MgSi(BO3)2 (space group R-3) by r²SCAN -> volume 8.2 Å³/atom
Mn3O2F4 (space group P-1) by r2SCAN+U -> effective density of valence states at 300 K 2.1e+20 per cm³, distance to the next valence band of its spin 0.00 eV, distance to the valence top of the other spin 1.60 eV
C12H13NO8 (space group P-1) by r2SCAN+rVV10 -> field gradient Vzz (N) 1.88 ×10²¹ V/m², field gradient's asymmetry (N) 0.15, quadrupole coupling size (N) 0.927 MHz, highest NQR line (N) 0.729 MHz
KCr2SnO8 (space group P1) by r2SCAN+U -> net moment 0.00 μB/atom
BAsSe4 (space group I-4) by r2SCAN+rVV10 -> bulk over shear modulus 1.60, longitudinal sound speed 3.46 km/s, transverse sound speed 2.02 km/s, mean sound speed 2.24 km/s, Debye temperature 232 K, minimum lattice thermal conductivity 0.50 W/(m K)
C13H14O5 (space group P21) by r2SCAN+rVV10 -> electron mass (along b) 3.1 m_e, electron mass (along a) 12 m_e
Bi(NO3)3 (space group P2_1/c) by r2SCAN+rVV10 -> mean Bader charge (Bi) 2.13 e, mean Bader charge (N) 0.89 e, mean Bader charge (O) -0.53 e
La3Pt4Ga2 (space group C2/m) by r²SCAN -> interband ε2 (3 eV) 14, interband ε2 (5 eV) 8.1